{"formula": "a-Ga-Zn-O (cation ratio Ga:Zn = 1:1)", "case": "Ga atom (neighbours O at 1.83, 1.85 and 1.91 Å; H at 1.56 Å; nearest metal Zn at 2.85 Å; 1.56 Å from the defect) at interstitial H (charge -1; as H on metal; nearest metals Ga at 1.6 Å, Zn at 2.4 Å, Ga at 3.0 Å, Ga at 3.2 Å and Zn at 3.3 Å)", "xc": "r2SCAN ΔSCF", "remark": "not checked against measurements; a learned potential made the glass; usually not the lowest form at this charge; without the cell's charged background, about 0.2 eV higher per unit of positive charge", "core-level Ga 2p binding-energy shift (relative to its element's mean in the defect-free film) [eV]": -0.38}
{"formula": "a-InGaZnO4 (cooling rate 3 K/ps)", "case": "Ga atom (neighbours O at 1.86, 1.86 and 1.87 Å; H at 1.54 Å; nearest metal Zn at 2.85 Å; 1.54 Å from the defect) at an O vacancy holding one H (charge -1; as H on metal; the missing O was bonded to 2 Ga and 1 Zn; nearest metals Ga at 1.6 Å, Zn at 1.7 Å, Ga at 2.1 Å, Ga at 3.1 Å and Zn at 3.5 Å)", "xc": "HSE06 ΔSCF on r2SCAN geometries", "remark": "not checked against measurements; a learned potential made the glass; it may ionize in a larger cell; metals trap two of the electrons, and in HSE06 such forms are almost never as stable as charge +1; without the cell's charged background, about 0.2 eV higher per unit of positive charge", "core-level Ga 2p binding-energy shift (relative to its element's mean in the defect-free film) [eV]": -0.30}
{"formula": "amorphous In-Ga-Zn oxide (In:Ga:Zn = 1:2:1)", "case": "metal with a share of the trapped electrons at an O vacancy holding one H (charge -1; with two electrons trapped on metals)", "xc": "LAK ΔSCF on r2SCAN geometries", "remark": "not checked against measurements; a learned potential made the glass; without the cell's charged background, about 0.2 eV higher per unit of positive charge; some sites may ionize in a larger cell; some sites aren't minima in HSE06; some sites include a lasting rearrangement of the glass; most sites are probably less stable than at charge +1", "core-level Ga 2p binding-energy shift (relative to its element's mean in the defect-free film, mean over 8 sites where that is Ga) [eV]": -0.70, "core-level Ga 2p binding-energy shift (relative to its element's mean in the defect-free film, lowest of 8 sites where that is Ga) [eV]": -1.17, "core-level Ga 2p binding-energy shift (relative to its element's mean in the defect-free film, highest of 8 sites where that is Ga) [eV]": -0.40, "core-level In 3d binding-energy shift (relative to its element's mean in the defect-free film, mean over 11 sites where that is In) [eV]": -0.52, "core-level In 3d binding-energy shift (relative to its element's mean in the defect-free film, lowest of 11 sites where that is In) [eV]": -0.89, "core-level In 3d binding-energy shift (relative to its element's mean in the defect-free film, highest of 11 sites where that is In) [eV]": -0.28}
{"formula": "Al2O3 film on the GaN(0001) substrate", "case": "Ga atom (bonded to 3 N at 1.99 to 2.03 Å and 1 Al at 2.69 Å; 1.6 Å from the defect's centre; 0.7 Å into the GaN from the interface at the Ga face (0001) of GaN) at an O vacancy (charge 0; 0.8 Å into the amorphous Al2O3 from the interface at the Ga face (0001) of GaN) in a stack", "xc": "r2SCAN ΔSCF on HSE06 geometries", "remark": "atoms' shifts narrowly missed their lab check; one small model of the interface; the glass has partly ordered", "core-level Ga 2p binding-energy shift (relative to the mean line inside the GaN without the defect) [eV]": -0.44}
{"formula": "a-Ga-Zn-O (cation ratio Ga:Zn = 5:1)", "case": "Ga atom (neighbours O at 1.76, 1.84 and 1.86 Å; H at 1.62 Å; nearest metal Ga at 2.95 Å; 1.62 Å from the defect) at an O vacancy holding one H (charge +1; as H on metal; the missing O was bonded to 3 Ga; nearest metals Ga at 1.7 Å, Ga at 1.8 Å, Ga at 2.2 Å, Ga at 3.5 Å and Ga at 3.5 Å)", "xc": "LAK ΔSCF on r2SCAN geometries", "remark": "not checked against measurements; a learned potential made the glass; without the cell's charged background, about 0.2 eV higher per unit of positive charge", "core-level Ga 2p binding-energy shift (relative to its element's mean in the defect-free film) [eV]": 0.17}
{"formula": "monoclinic gallium sesquioxide", "case": "(V_O–N_O) defect complex, charge -1, on the O site with 3 Ga at 1.84 to 1.94 Å and the O site with 4 Ga at 1.87 to 2.07 Å, atom: Ga with 4 O at 1.92 to 2.12 Å and 1 N at 1.94 Å, 1.9 Å from the defect", "xc": "HSE06 ΔSCF on r2SCAN geometries", "remark": "such values missed their lab check, which had only other elements", "core-level Ga 2p binding-energy shift (relative to the same site in the perfect crystal) [eV]": -0.50, "core-level Ga 2p binding-energy shift (relative to the mean over Ga's sites in the perfect crystal) [eV]": -0.55}
{"formula": "amorphous phase of In-Ga-Zn-O with 2:1:1 cation stoichiometry", "case": "Ga atom (with a share of the trapped electrons; neighbours O at 1.84, 1.87 and 1.93 Å; nearest metal In at 2.81 Å; 1.62 Å from the defect) at an O vacancy (charge 0; the missing O was bonded to 2 In and 1 Ga; nearest metals Ga at 1.6 Å, In at 1.9 Å, In at 2.6 Å, Zn at 2.7 Å and Zn at 2.9 Å)", "xc": "HSE06 ΔSCF on r2SCAN geometries", "remark": "not checked against measurements; a learned potential made the glass", "core-level Ga 2p binding-energy shift (relative to its element's mean in the defect-free film) [eV]": -0.50}
{"formula": "amorphous In-Ga-Zn oxide (In:Ga:Zn = 1:1:4)", "case": "Ga atom (with a share of the trapped electrons; neighbours O at 1.88, 1.92 and 2.00 Å; nearest metal In at 2.82 Å; 1.39 Å from the defect) at an O vacancy (charge 0; the missing O was bonded to 1 In, 1 Ga and 1 Zn; nearest metals Ga at 1.4 Å, In at 1.8 Å, Zn at 2.5 Å, In at 3.5 Å and In at 3.5 Å)", "xc": "HSE06 ΔSCF on r2SCAN geometries", "remark": "not checked against measurements; a learned potential made the glass", "core-level Ga 2p binding-energy shift (relative to its element's mean in the defect-free film) [eV]": -0.39}
{"formula": "amorphous In-Ga-Zn oxide (In:Ga:Zn = 3:1:2)", "case": "Ga atom (neighbours O at 1.82, 1.87, 1.90, 2.01 and 2.12 Å; nearest metal Zn at 2.84 Å), defect-free, quenched sample 1", "xc": "LAK ΔSCF on r2SCAN geometries", "remark": "not checked against measurements; a learned potential made the glass", "core-level Ga 2p binding-energy shift (relative to its element's mean in the defect-free film) [eV]": 0.02}
{"formula": "monoclinic zirconium(IV) oxide", "sg": "P21/c, no. 14", "case": "(V_O–Ga_Zr) defect complex, charge +1, on the O site with 3 Zr at 2.05 to 2.16 Å, atom: Ga with 5 O at 1.92 to 2.27 Å, part of the defect", "xc": "HSE06 ΔSCF on r2SCAN geometries", "remark": "such values missed their lab check, which had only other elements", "core-level Ga 2p binding-energy shift (relative to Ga on Zr's site at charge -1) [eV]": 0.53}
{"formula": "amorphous phase of In-Ga-Zn-O with 1:3:6 cation stoichiometry", "case": "Ga atom (with a share of the trapped electrons; neighbours O at 1.79, 1.85, 1.87 and 1.93 Å; nearest metal In at 3.05 Å; 2.28 Å from the defect) at an O vacancy (charge 0; the missing O was bonded to 2 In, 1 Ga and 1 Zn; nearest metals Zn at 1.8 Å, In at 1.8 Å, Ga at 2.3 Å, In at 2.6 Å and Zn at 3.3 Å)", "xc": "r2SCAN ΔSCF", "remark": "not checked against measurements; a learned potential made the glass; it may ionize in a larger cell", "core-level Ga 2p binding-energy shift (relative to its element's mean in the defect-free film) [eV]": -0.19}
{"formula": "gallium mononitride", "case": "(V_N–As_N) defect complex, charge +3, atom: Ga with 2 N at 1.86 Å and 1 As at 2.24 Å, 2.2 Å from the defect", "xc": "r2SCAN ΔSCF", "remark": "such values missed their lab check, which had only other elements", "core-level Ga 2p binding-energy shift (relative to the perfect crystal) [eV]": 1.70, "initial-state part of the Ga 2p shift (relative to the perfect crystal) [eV]": 2.14, "final-state (screening) part of the Ga 2p shift (relative to the perfect crystal) [eV]": -0.44}
{"formula": "amorphous phase of In-Ga-Zn-O with 4:1:1 cation stoichiometry", "case": "Ga atom (neighbours O at 1.88, 1.88, 1.89, 1.98 and 2.07 Å; nearest metal In at 3.03 Å), defect-free, melt-quenched sample 1", "xc": "r2SCAN ΔSCF", "remark": "not checked against measurements; a learned potential made the glass", "core-level Ga 2p binding-energy shift (relative to its element's mean in the defect-free film) [eV]": -0.19}
{"formula": "amorphous phase of In-Ga-Zn-O with 4:2:3 cation stoichiometry", "case": "Ga atom (neighbours O at 1.79, 1.81, 1.87 and 1.88 Å; nearest metal Ga at 2.94 Å; 2.78 Å from the defect) at interstitial H (charge +1; as a hydroxyl; nearest metals Zn at 2.5 Å, Zn at 2.5 Å, In at 2.5 Å, Ga at 2.8 Å and Ga at 2.8 Å)", "xc": "LAK ΔSCF on r2SCAN geometries", "remark": "not checked against measurements; a learned potential made the glass; without the cell's charged background, about 0.2 eV higher per unit of positive charge", "core-level Ga 2p binding-energy shift (relative to its element's mean in the defect-free film) [eV]": 0.06}
{"formula": "amorphous phase of In-Ga-Zn-O with 1:3:2 cation stoichiometry", "case": "Ga atom (neighbours O at 1.80, 1.84, 1.86 and 1.89 Å; nearest metal Ga at 2.84 Å), defect-free, melt-quenched sample 3", "xc": "LAK ΔSCF on r2SCAN geometries", "remark": "not checked against measurements; a learned potential made the glass", "core-level Ga 2p binding-energy shift (relative to its element's mean in the defect-free film) [eV]": 0.11}
{"formula": "amorphous phase of In-Ga-Zn-O with 5:1:3 cation stoichiometry", "case": "Ga atom (neighbours O at 1.80, 1.84 and 1.91 Å; H at 1.65 Å; nearest metal Zn at 3.15 Å; 1.65 Å from the defect) at an O vacancy holding one H (charge -1; as H on metal; the missing O was bonded to 2 In, 1 Ga and 1 Zn; nearest metals Ga at 2.0 Å, In at 2.2 Å, In at 2.2 Å, Zn at 2.3 Å and In at 3.4 Å)", "xc": "LAK ΔSCF on r2SCAN geometries", "remark": "not checked against measurements; a learned potential made the glass; it may ionize in a larger cell; metals trap two of the electrons, and in HSE06 such forms are almost never as stable as charge +1; without the cell's charged background, about 0.2 eV higher per unit of positive charge", "core-level Ga 2p binding-energy shift (relative to its element's mean in the defect-free film) [eV]": -0.23}
{"formula": "a-SiO2/a-InGaZnO4 stack", "case": "Ga atom (bonded to 4 O at 1.83 to 1.90 Å; 2.4 Å from the defect's centre; 6.0 Å into the amorphous InGaZnO4 from the interface) at an O vacancy with added H (charge +3; 6.3 Å into the amorphous InGaZnO4 from the interface) in a stack", "xc": "r2SCAN ΔSCF on HSE06 geometries", "remark": "atoms' shifts narrowly missed their lab check; one small model of the interface; includes a wider rearrangement of the stack; atoms move off their sites; the passivant doesn't stay bonded at the defect", "core-level Ga 2p binding-energy shift (relative to the mean line inside the amorphous InGaZnO4 without the defect) [eV]": 0.62}
{"formula": "amorphous phase of In-Ga-Zn-O with 1:1:2 cation stoichiometry", "case": "metal atom (of those within 4 Å) whose 1s level changes most at an O vacancy (charge +2)", "xc": "r2SCAN ΔSCF", "remark": "not checked against measurements; a learned potential made the glass; without the cell's charged background, about 0.2 eV higher per unit of positive charge; some sites aren't minima in HSE06; most sites include a lasting rearrangement of the glass", "core-level Ga 2p binding-energy shift (relative to its element's mean in the defect-free film, mean over 4 sites where that is Ga) [eV]": 0.51, "core-level Ga 2p binding-energy shift (relative to its element's mean in the defect-free film, lowest of 4 sites where that is Ga) [eV]": 0.26, "core-level Ga 2p binding-energy shift (relative to its element's mean in the defect-free film, highest of 4 sites where that is Ga) [eV]": 1.03}
{"formula": "GaN capped with SiO2 on its polar surfaces", "case": "Ga atom (bonded to 3 N at 1.87 to 1.88 Å; 2.4 Å from the defect's centre; 5.7 Å into the GaN from the interface at the Ga face (0001) of GaN) (the lower in binding energy of 2 such) at an N vacancy (charge +3; 5.9 Å into the GaN from the interface at the N face (000-1) of GaN) in a stack", "xc": "HSE06 ΔSCF", "remark": "atoms' shifts narrowly missed their lab check; one small model of the interface; not converged with the cell's size", "core-level Ga 2p binding-energy shift (relative to the mean line inside the GaN without the defect) [eV]": 1.87}
{"formula": "corundum (aluminum(III) oxide)", "case": "(Ga_Al–F_O) defect complex, charge -1, atom: Ga with 5 O at 2.02 to 2.49 Å and 1 F at 2.31 Å, part of the defect", "xc": "PBEsol ΔSCF on r2SCAN geometries", "remark": "such values missed their lab check, which had only other elements", "core-level Ga 2p binding-energy shift (relative to Ga on Al's site at charge 0) [eV]": -2.30}
{"formula": "a-Ga-Zn-O (cation ratio Ga:Zn = 1:2)", "case": "Ga atom (neighbours O at 1.87, 1.92 and 2.02 Å; H at 1.55 Å; nearest metal Zn at 2.82 Å; 1.55 Å from the defect) at an O vacancy holding one H (charge +1; as H on metal; the missing O was bonded to 2 Ga and 1 Zn; nearest metals Ga at 1.7 Å, Zn at 2.9 Å, Ga at 3.0 Å, Zn at 3.4 Å and Zn at 3.4 Å)", "xc": "LAK ΔSCF on r2SCAN geometries", "remark": "not checked against measurements; a learned potential made the glass; without the cell's charged background, about 0.2 eV higher per unit of positive charge", "core-level Ga 2p binding-energy shift (relative to its element's mean in the defect-free film) [eV]": 0.25}
{"formula": "gallium monoarsenide", "case": "point defect F_As, charge 0, atom: Ga with 1 F at 2.02 Å and 3 As at 2.41 to 2.49 Å, 2.0 Å from the defect", "xc": "r2SCAN ΔSCF", "remark": "such values missed their lab check, which had only other elements; one k-point can split like atoms by about 0.3 eV", "core-level Ga 2p binding-energy shift (relative to the perfect crystal) [eV]": 0.54, "initial-state part of the Ga 2p shift (relative to the perfect crystal) [eV]": 0.33, "final-state (screening) part of the Ga 2p shift (relative to the perfect crystal) [eV]": 0.21}
{"formula": "a-Al2O3/a-InGaZnO4 stack", "case": "Ga atom (bonded to 4 O at 1.77 to 1.93 Å; 5.9 Å from the defect's centre; 2.2 Å into the amorphous InGaZnO4 from the interface) at C on O's site with added H (charge +3; 0.3 Å into the amorphous InGaZnO4 from the interface) in a stack", "xc": "r2SCAN ΔSCF on HSE06 geometries", "remark": "atoms' shifts narrowly missed their lab check; one small model of the interface; includes a wider rearrangement of the stack; atoms move off their sites; a lower structure may be missing", "core-level Ga 2p binding-energy shift (relative to the mean line inside the amorphous InGaZnO4 without the defect) [eV]": 0.07}
{"formula": "a-In-Ga-O (cation ratio In:Ga = 1:5)", "case": "Ga atom (neighbours O at 1.81, 1.82, 1.85 and 1.91 Å; nearest metal Ga at 3.17 Å; 2.41 Å from the defect) at interstitial H (charge +1; as a hydroxyl; nearest metals Ga at 2.3 Å, Ga at 2.4 Å, Ga at 2.5 Å, In at 3.1 Å and In at 3.2 Å)", "xc": "r2SCAN ΔSCF", "remark": "not checked against measurements; a learned potential made the glass; without the cell's charged background, about 0.2 eV higher per unit of positive charge", "core-level Ga 2p binding-energy shift (relative to its element's mean in the defect-free film) [eV]": -0.01}